Calculated properties

| Formula | Space group | System | Method | Remark | Harmonic mean of the directional hole effective masses [mₑ] |
|---|---|---|---|---|---|
| Ba3ZrTi2O9 | Amm2 | +1% biaxial strain in the (001) plane | r²SCAN+D3(BJ)-ATM | doubtful | 1.452 |
| ScNbO4 | P-4m2 | at 4 GPa | GLLB-SC | - | 1.597 |
| rhombohedral ordered Sc₀.₈Ga₀.₂N | R3̄m, no. 166 | - | PBEsol | doubtful: the gap is so narrow that the bands may be inverted | 0.607 |
| monoclinic InGaAl₂O₆ | Cm, no. 8 | - | PBE | doubtful | 4.591 |